ordered W0.75Mo0.25S2 [Imm2], -3% uniaxial strain along [100], other dimensions held by optB88-vdW (remark: doubtful) -> mean electron mass 0.57 electron masses
LuNbO4 [P2_1] by DFT (r2SCAN) -> mean electron mass 2.06 electron masses